compound	symmetry	system	method	remark	result
WNi4Cu	F-43m	-	TM	-	calculated band gap 0.0 eV
ZrTa2 intermetallic	No. 227	-	PET-MAD-S 1.6 (machine-learned potential)	-	formation energy -0.1 eV/atom
MgYAg2	Fm-3m	-	PET-MAD-S 1.6 (machine-learned potential)	-	volume 21 Å³/atom
PtPd2 intermetallic	No. 63	uniaxial strain ε = -1.5% along [001]	GGA-PBEsol	-	lowest optical phonon at the zone centre (negative if imaginary) 106.2 cm⁻¹
ordered CaZnS1.5Se0.5	No. 6	-	r²SCAN	-	static dielectric constant 10
roaldite (tetrairon mononitride)	-	-	HSE	-	calculated band gap 0.0 eV
Sc3PdGa5 intermetallic	No. 189	-	PET-OMat-S (machine-learned potential)	-	shear modulus (Hill average) 59.68 GPa; Young's modulus (Hill average) 147.1 GPa; elastic constant C11 160.6 GPa; elastic constant C12 55.75 GPa; elastic constant C13 58.15 GPa; elastic constant C33 159.8 GPa
Ti6CN5	No. 162	-	GGA-PBEsol	-	elastic constant C33 653.6 GPa; elastic constant C44 99.26 GPa; Poisson's ratio (Hill average) 0.266; longitudinal speed of sound in a polycrystal 9.605 km/s; transverse speed of sound in a polycrystal 5.422 km/s; elastic Debye temperature 850.8 K
NiCu intermetallic	No. 51	-	HSE12	-	density of states within about 0.2 eV of the Fermi level 0.372 states/eV per atom; mean Fermi velocity 6.371 10⁵ m/s
η-AuSn4	No. 68	uniaxial strain ε = -0.8% along [001]	GGA-PBEsol	-	lowest optical phonon at the zone centre (negative if imaginary) 31.90 cm⁻¹
sodium ozonide	No. 4	-	r²SCAN	-	density 2.272 g/cm³; mean distance to the nearest neighbour 1.598 Å; lattice constant a 4.343 Å; lattice constant b 4.082 Å; lattice constant c 6.145 Å; β of the conventional cell 107.7 °
WAg2Cu	I4/mmm	on the lattice of WRh2Cu	r²SCAN	-	mean distance to the nearest neighbour 2.653 Å; mean distance from the Ag site to its 12 nearest neighbours 2.684 Å
ZrMo2SiC4	No. 156	+1% equibiaxial strain in (10-10)	r²SCAN	without LO-TO splitting	highest zone-center phonon 749 cm-1
BaAuZn2 intermetallic	No. 160	-	WC	-	density of states within about 0.2 eV of the Fermi level 0.544 states/eV per atom; mean Fermi velocity 5.679 10⁵ m/s
ordered Ta0.5Nb0.5	No. 67	-	LDA	-	density of states within about 0.2 eV of the Fermi level 1.493 states/eV per atom; mean Fermi velocity 4.328 10⁵ m/s
SrZrO3	Pnma	+2% biaxial strain in the (001) plane, other dimensions held	evGW0@r2SCAN	-	calculated band gap 5.5 eV